Calculated properties

Task: estimate the r²SCAN on HSE06 geometries result for S on O's site next to interstitial Cu in monoclinic HfO2 (P21/c) (charge +2, spin 1/2, on the O site with 3 Hf at a mean 2.08 Å, about C1 symmetry, nucleus: O with 3 Hf at 2.08 to 2.10 Å, 4.67 Å from the atom with the most spin) (remark: in a test radical the isotropic part was over 25% off the all-electron value).
Answer: isotropic ¹⁷O hyperfine coupling a -7.08 MHz and axial ¹⁷O hyperfine coupling b (A∥ = a + 2b) -3.25 MHz

Task: estimate the DD-PBE0 on HSE06 geometries result for Mo_Al in α-alumina (charge +2, spin 1/2, about C1 symmetry, nucleus: O with 3 Al at 1.89 to 2.05 Å and 1 Mo at 1.93 Å, 1.93 Å from the atom with the most spin).
Answer: isotropic ¹⁷O hyperfine coupling a -3.20 MHz, axial ¹⁷O hyperfine coupling b (A∥ = a + 2b) -11.3 MHz, quadrupole coupling eQVzz/h of ¹⁷O 3.13 MHz and net spin on the atom (in its Voronoi cell) 0.068 electrons

Task: estimate the PBEsol on HSE06 geometries result for La on Zr's site next to interstitial H in monoclinic ZrO2 (P21/c) (charge -1, spin 1/2, about C1 symmetry, nucleus: O with 3 Zr at 2.13 to 2.21 Å and 1 La at 2.43 Å, 2.2 Å from the atom with the most spin) (remark: this charge is never the stable one).
Answer: isotropic ¹⁷O hyperfine coupling a -0.36 MHz, axial ¹⁷O hyperfine coupling b (A∥ = a + 2b) -3.35 MHz, quadrupole coupling eQVzz/h of ¹⁷O 0.94 MHz and net spin on the atom (in its Voronoi cell) 0.044 electrons

Q: What does DD-PBE0 on HSE06 geometries give for W_Hf in HZO (HfZrO₄) (Pc) (polar orthorhombic phase, Hf and Zr in alternate (001) planes, charge -2, spin 1, about C1 symmetry, nucleus: O with 2 Zr at 1.99 to 2.10 Å and 1 W at 2.07 Å, 2.07 Å from the atom with the most spin) (remark: this charge is never the stable one)?
A: The isotropic ¹⁷O hyperfine coupling a is -1.85 MHz, the axial ¹⁷O hyperfine coupling b (A∥ = a + 2b) is 2.99 MHz and the net spin on the atom (in its Voronoi cell) is 0.086 electrons.